Simulation summary

Within DFT-r2SCAN, tetragonal RuMoV6 in P4/mmm is found to have a formation energy per atom of -0.21 eV/atom.